amorphous indium gallium oxide with an atomic In:Ga ratio of 1:2, O atom (neighbours Ga at 1.88 Å (which has 4 O), Ga at 1.88 Å (5 O), In at 2.20 Å (5 O); 2.26 Å from the defect) at an O vacancy (charge +2; the missing O was bonded to 2 In and 2 Ga; nearest metals In at 2.0 Å, Ga at 2.3 Å, Ga at 2.4 Å, In at 2.5 Å and In at 3.5 Å); LAK ΔSCF on r2SCAN geometries (remark: not checked against measurements; a learned potential made the glass; without the cell's charged background, about 0.2 eV higher per unit of positive charge); core-level O 1s binding-energy shift (relative to its element's mean in the defect-free film) 0.21 eV
monoclinic HfO2 in P21/c, Ta on Hf's site next to Zr on Hf's site, charge +1, atom: Ta with 7 O at 1.94 to 2.21 Å, part of the defect; r2SCAN ΔSCF (remark: such values missed their lab check, which had only other elements; the frozen core may make Ta's shifts 10 to 20% too large); core-level Ta 4f binding-energy shift (relative to Ta on Hf's site at charge +1) -0.02 eV; initial-state part of the Ta 4f shift (relative to Ta on Hf's site at charge +1) -0.02 eV; final-state (screening) part of the Ta 4f shift (relative to Ta on Hf's site at charge +1) 0.00 eV
polar o-ZrO2 with 6.25% of the cations replaced by Sr and 3.12% of the O sites left vacant as compensation, clamped to the polar phase's (001) plane at 0% biaxial strain, in its own lowest orientation, one quasi-random Zr30Sr2O62 cell; DFT-r2SCAN (remark: not checked against measurements); energy relative to the polar Pca21 film 0.0 meV per formula unit
1L Ga2Se2Te (α-In2Se3 prototype, bottom→top Se-Ga-Se-Ga-Te), the polar form is the one with its fourfold metal below, in the reversed form with its fourfold metal above, on the polar form's lattice; HSE06 on r2SCAN+rVV10 geometries (remark: not checked against measurements); valence band maximum relative to the vacuum above (at 0.29 of the way from Γ to M) -5.249 eV; conduction band minimum relative to the vacuum above (at 0.92 of the way from Γ to M) -3.243 eV
amorphous indium zinc oxide with an atomic In:Zn ratio of 5:1, O atom (bonded to 4 In; 3.42 Å from the defect) at an O vacancy holding two H (charge +2; as one H on metal and a hydroxyl; the missing O was bonded to 2 In and 1 Zn; nearest metals Zn at 1.8 Å, In at 2.2 Å, In at 2.5 Å, In at 3.4 Å and In at 3.4 Å); HSE06 on r2SCAN geometries (remark: such values missed their lab check; a learned potential made the glass; the sign means little, as η is near 1); quadrupole coupling C_Q of ¹⁷O 1.67 MHz
decomposition of surface-bound IrF3 to surface-bound IrF2 and fluorine adatom on Ir(100); harmonic transition-state theory on optB88-vdW//rev-vdW-DF2 (remark: the same calculation in rev-vdW-DF2 missed its lab check on barriers; further bonds break past the saddle); log10 of the forward rate constant in s⁻¹ (200 °C) 9.7; log10 of the forward rate constant in s⁻¹ (300 °C) 10.4; log10 of the forward rate constant in s⁻¹ (400 °C) 10.9; log10 of the backward rate constant in s⁻¹ (300 °C, per site at unit coverages) 4.8
Si_C defect near the SiO2/4H-SiC(11-20) interface after nitridation of the SiO2, 6.8 Å into the 4H-SiC from interface 2, at a site bonded to 4 Si; TASK (remark: one site in one model; the same calculation in HSE06 missed its lab check); transition level above valence band of 4H-SiC (+1/0) 0.07 eV
a shorted capacitor of wurtzite Zn0.67Mg0.33O (0001) between Au(111) electrodes, 8 cation planes thick, ordered alloy with zigzag chains of the rarer cation, fcc Au strained to fit the film, abrupt single-domain model; PBEsol on r2SCAN+rVV10 geometries (remark: not checked against measurements; an electrode reconstructed; a band edge may be pinned at the Fermi level); out-of-plane electric field in the film (negative if it opposes the polarization) -2.7 MV/cm